1. Lu2NpSc2Pt5 (Cmcm): r2SCAN meta-GGA largest atomic moment 3.50 μB, lead of parallel spins over the best other order -21 meV per magnetic atom
2. Ru2RbO5F (I41md): r2SCAN meta-GGA largest atomic moment 1.16 μB, magnetisation 0.00 T, lead of parallel spins over the best other order -192 meV per magnetic atom
3. InNiF6 (P312): r2SCAN+U largest atomic moment 2.25 μB, magnetisation 0.00 T, lead of parallel spins over the best other order -4 meV per magnetic atom
4. Mg2EuCs2Te4 (Ibam): DFT (PBE) largest atomic moment 6.88 μB, magnetisation 0.21 T, lead of parallel spins over the best other order 0.0 meV per magnetic atom
5. TiBO3 (C2/c): r2SCAN+U (remark: the magnetic order is undecided) largest atomic moment 0.75 μB, magnetisation 0.25 T, lead of parallel spins over the best other order 0.0 meV per magnetic atom
6. LiFeAs (I-4m2): r2SCAN meta-GGA largest atomic moment 3.13 μB, magnetisation 0.00 T, lead of parallel spins over the best other order -182.8 meV per magnetic atom
7. Cs10Cu9Br6Cl14 (P-1): r2SCAN meta-GGA (remark: the magnetic order is undecided) largest atomic moment 0.31 μB, magnetisation 0.00 T, lead of parallel spins over the best other order -1 meV per magnetic atom
8. Fe2KAs2 (I4/mmm): r2SCAN meta-GGA largest atomic moment 2.86 μB, magnetisation 0.00 T, size of the spin polarisation at Fermi level 0.0 %